DFT results

According to r2SCAN+rVV10, HfI4 adsorbed on bare α-MoO3(010) (coverage 0.77 per nm², intact) (remark: not checked against measurements; the gap nearly closes, so it's sensitive to the cell and method; at best metastable, as a reacted form is lower in r2SCAN+rVV10) has an adsorption energy (negative if bound) of -0.62 eV.